DFT results

With LDA, we obtain for the (100) surface of SnGeO4 (Pmmm) (7.6 Å film) an electron affinity of 6.39 eV. Calculations on a (10-10)-cut slab of AlCrTaC (about 8 Å thick (on the ordered crystal's own axes)) with PBEsol (remark: doubtful) yield a net magnetization of 0.09 μB/atom. Calculations on Al substituting for V (4-fold site) in Sc2VO5 (I-4) (1 in 5) with r2SCAN yield a cell parameter a of 7.723 Å, a cell parameter along the c axis of 14.45 Å, an average distance from the impurity site to the 4 nearest atoms of 1.796 Å and a volume change per atom of -1.985 %. With r2SCAN, we obtain for CdHg2STe2 (Imm2) an atomic volume of 32.0 Å3/atom.